triclinic Sn2Nb5O12 (space group P-1) by r²SCAN -> E_form -2.5 eV per atom
rhombohedral BeB2O4 (space group R-3) by r²SCAN -> E_form -2.7 eV per atom